We ran DD-r²SCANH on CsPb₂F₅ [I4/mmm] and found that its computed widest DOS gap near the Fermi level EF is 6.478 eV and its computed energy of the lowest unoccupied state relative to the highest occupied state is 6.478 eV.

We ran WC on a Rh₃Ga₂Al₂(0001) slab [R3̄m] (20.2 Å thick layer) (remark: doubtful: it includes the strain energy of another functional's geometry) and found that its E_surf is 1.29 J m-2.

We ran r²SCAN+rVV10 on a neutral Pd-on-Mg antisite (Pd_Mg) in SrMgPdSi₂ [I4̄m2] (25-atom cell, μi = μi(pure element)) and found that its formation enthalpy is -0.71 eV.

We ran DFT-LDA on a neutral missing Te atom (v_Te) (next to 1 Hf and 2 Ti) in a sheet of Hf₂TiSe₂Te₄ (27-atom cell, μi = μi(pure element)) (remark: doubtful: it includes the strain energy of another functional's geometry) and found that its formation enthalpy is 1.86 eV.